DFT results

We ran a collision-limit estimate on ωB97M-V//PBE0-D3(BJ) on the gas-phase reaction ZnHMe → ZnH + Me (remark: not checked against measurements) and found that its log₁₀ of the upper-bound high-pressure-limit rate coefficient in s⁻¹ at 200 °C is -16.8, its log₁₀ of the upper-bound high-pressure-limit rate coefficient in s⁻¹ at 300 °C is -10.8 and its log₁₀ of the upper-bound high-pressure-limit rate coefficient in s⁻¹ at 400 °C is -6.6.